Computed values

According to r²SCAN+rVV10 on rescaled r²SCAN geometries, the V_W–F complex in WSi2 (tungsten disilicide) (I4/mmm) (F coordinated by 1 Si) (remark: not checked against measurements) has a binding energy of interstitial F to the vacancy (positive if they attract, without zero-point energy) of 4.65 eV and a binding energy of interstitial F to the vacancy (positive if they attract, with zero-point energy from r2SCAN) of 4.66 eV.
At the PBEsol on rescaled r²SCAN geometries level, F at a vacancy trap site in Hf (hafnium) (P63/mmc) (F coordinated by 3 Hf) (remark: not checked against measurements) shows a binding energy of interstitial F to the vacancy (positive if they attract, without zero-point energy) of 0.70 eV and a binding energy of interstitial F to the vacancy (positive if they attract, with zero-point energy from r2SCAN) of 0.69 eV.
At the PBEsol on rescaled r²SCAN geometries level, F trapped at a vacancy of Si in ZrSi2 (Cmcm) (the lowest of the inequivalent Si sites, F next to 2 Zr and 3 Si) (remark: not checked against measurements) shows a binding energy of interstitial F to the vacancy (positive if they attract, without zero-point energy) of 2.09 eV and a binding energy of interstitial F to the vacancy (positive if they attract, with zero-point energy from r2SCAN) of 2.11 eV.
According to RPBE on rescaled r²SCAN geometries, fluorine trapped by the vanadium vacancy in V2N (divanadium nitride) (P-31m) (F coordinated by 3 V and 1 N) (remark: not checked against measurements) has a binding energy of interstitial F to the vacancy (positive if they attract, without zero-point energy) of 2.01 eV and a binding energy of interstitial F to the vacancy (positive if they attract, with zero-point energy from r2SCAN) of 2.01 eV.